Computed values

* ordered ScOCl0.5Br0.5, Se_Br in a sheet, 1 in 4: r²SCAN+D3(BJ) (remark: doubtful) E_vac − E_CBM 6.4 eV